DFT results

## orthorhombic CaMg4Ga2 (space group #65)
r2SCAN results
mean net atomic charge of Ca from Bader analysis: 1.39 e
mean net atomic charge of Mg from Bader analysis: 0.84 e
mean net atomic charge of Ga from Bader analysis: -2.38 e

## orthorhombic TaNbMo14 (space group #65)
r2SCAN results
mean net atomic charge of Ta from Bader analysis: 0.60 e
mean net atomic charge of Nb from Bader analysis: 0.69 e
mean net atomic charge of Mo from Bader analysis: -0.09 e

## rhombohedral NaTl2InBr6 (space group #148)
r²SCAN+rVV10 results
mean net atomic charge of Na from Bader analysis: 0.87 e
mean net atomic charge of Tl from Bader analysis: 0.73 e
mean net atomic charge of In from Bader analysis: 1.56 e
mean net atomic charge of Br from Bader analysis: -0.65 e

## trigonal Na2Pt(OH)6 (sodium hexahydroxyplatinate(IV)) (space group #147)
r²SCAN+rVV10 results
mean net atomic charge of Na from Bader analysis: 0.89 e
mean net atomic charge of Pt from Bader analysis: 1.63 e
mean net atomic charge of O from Bader analysis: -1.16 e
mean net atomic charge of H from Bader analysis: 0.59 e

## monoclinic Ca2Pt2Zn3Ga (space group #8)
r2SCAN results
mean net atomic charge of Ca from Bader analysis: 1.40 e
mean net atomic charge of Pt from Bader analysis: -1.49 e
mean net atomic charge of Zn from Bader analysis: 0.03 e
mean net atomic charge of Ga from Bader analysis: 0.09 e

## monoclinic PtV2S6 (space group #12)
r²SCAN+rVV10 results
mean net atomic charge of Pt from Bader analysis: 0.54 e
mean net atomic charge of V from Bader analysis: 1.57 e
mean net atomic charge of S from Bader analysis: -0.61 e

## triclinic Cs2HgZn2Br6 (space group #2)
r²SCAN+rVV10 results
mean net atomic charge of Cs from Bader analysis: 0.85 e
mean net atomic charge of Hg from Bader analysis: -0.01 e
mean net atomic charge of Zn from Bader analysis: 1.02 e
mean net atomic charge of Br from Bader analysis: -0.62 e

## tetragonal Zr4RhSi (space group #124)
r2SCAN results
mean net atomic charge of Zr from Bader analysis: 0.87 e
mean net atomic charge of Rh from Bader analysis: -1.76 e
mean net atomic charge of Si from Bader analysis: -1.71 e

## BaO2 (space group Cmce)
r2SCAN results
mean net atomic charge of Ba from Bader analysis: 1.58 e
mean net atomic charge of O from Bader analysis: -0.79 e

## monoclinic BaYMn2O6 (space group #12)
r²SCAN+U results
mean net atomic charge of Ba from Bader analysis: 1.56 e
mean net atomic charge of Y from Bader analysis: 2.27 e
mean net atomic charge of Mn from Bader analysis: 1.89 e
mean net atomic charge of O from Bader analysis: -1.27 e

## hexagonal Yb3Si5 (space group #189)
r2SCAN results
mean net atomic charge of Yb from Bader analysis: 1.38 e
mean net atomic charge of Si from Bader analysis: -0.83 e

## LiCaGaF6 (space group P-31c)
r2SCAN results
mean net atomic charge of Li from Bader analysis: 0.92 e
mean net atomic charge of Ca from Bader analysis: 1.72 e
mean net atomic charge of Ga from Bader analysis: 2.20 e
mean net atomic charge of F from Bader analysis: -0.81 e

## orthorhombic NaTl (sodium thallide) (space group #63)
r2SCAN results
mean net atomic charge of Na from Bader analysis: 0.77 e
mean net atomic charge of Tl from Bader analysis: -0.77 e

## monoclinic Sr5PtAu (space group #11)
r2SCAN results
mean net atomic charge of Sr from Bader analysis: 0.95 e
mean net atomic charge of Pt from Bader analysis: -2.50 e
mean net atomic charge of Au from Bader analysis: -2.26 e

## monoclinic Ho4Ni11In20 (space group #12)
r2SCAN results
mean net atomic charge of Ho from Bader analysis: 1.50 e
mean net atomic charge of Ni from Bader analysis: -0.59 e
mean net atomic charge of In from Bader analysis: 0.02 e

## triclinic Cu2CoTi3(PO4)6 (space group #1)
r²SCAN+U results
mean net atomic charge of Cu from Bader analysis: 1.37 e
mean net atomic charge of Co from Bader analysis: 1.54 e
mean net atomic charge of Ti from Bader analysis: 2.48 e
mean net atomic charge of P from Bader analysis: 3.90 e
mean net atomic charge of O from Bader analysis: -1.46 e

## rhombohedral CsNa2SbCl6 (space group #146)
r²SCAN+rVV10 results
mean net atomic charge of Cs from Bader analysis: 0.88 e
mean net atomic charge of Na from Bader analysis: 0.88 e
mean net atomic charge of Sb from Bader analysis: 1.70 e
mean net atomic charge of Cl from Bader analysis: -0.72 e

## orthorhombic BaYb2O4 (space group #62)
r2SCAN results
mean net atomic charge of Ba from Bader analysis: 1.51 e
mean net atomic charge of Yb from Bader analysis: 2.11 e
mean net atomic charge of O from Bader analysis: -1.43 e

## rhombohedral Sr3Mg2Al7 (space group #166)
r2SCAN results
mean net atomic charge of Sr from Bader analysis: 1.23 e
mean net atomic charge of Mg from Bader analysis: 1.37 e
mean net atomic charge of Al from Bader analysis: -0.92 e

## triclinic Cs2Cu3CoF10 (space group #2)
r²SCAN+U results
mean net atomic charge of Cs from Bader analysis: 0.93 e
mean net atomic charge of Cu from Bader analysis: 1.40 e
mean net atomic charge of Co from Bader analysis: 1.56 e
mean net atomic charge of F from Bader analysis: -0.76 e

## trigonal Pa(SO4)2Cl (space group #164)
r2SCAN results
mean net atomic charge of Pa from Bader analysis: 3.14 e
mean net atomic charge of S from Bader analysis: 4.13 e
mean net atomic charge of Cl from Bader analysis: -0.56 e
mean net atomic charge of O from Bader analysis: -1.35 e

## tetragonal VFe4Ni15 (space group #123)
r2SCAN results
mean net atomic charge of V from Bader analysis: 1.16 e
mean net atomic charge of Fe from Bader analysis: 0.53 e
mean net atomic charge of Ni from Bader analysis: -0.22 e

## orthorhombic NbPdP2 (space group #62)
r2SCAN results
mean net atomic charge of Nb from Bader analysis: 1.43 e
mean net atomic charge of Pd from Bader analysis: -0.13 e
mean net atomic charge of P from Bader analysis: -0.65 e

## monoclinic Pd3Ag7 (space group #12)
r2SCAN results
mean net atomic charge of Pd from Bader analysis: -0.20 e
mean net atomic charge of Ag from Bader analysis: 0.08 e